{"compound": "monoclinic ZrO2", "space_group": "P21/c", "system": "F on O's site next to a vacancy of O, charge 0, spin 1/2, on the O site with 4 Zr at a mean 2.21 Å and the O site with 3 Zr at a mean 2.09 Å, about C1 symmetry, nucleus: Zr with 6 O at 2.06 to 2.26 Å, 3.34 Å from the atom with the most spin", "method": "HSE06 hybrid DFT", "remark": "hardly checked against measurements for such a metal; the orbital term is left out, and may be large; the isotropic part lacks core polarization", "axial ⁹¹Zr hyperfine coupling b (A∥ = a + 2b) [MHz]": -4.58}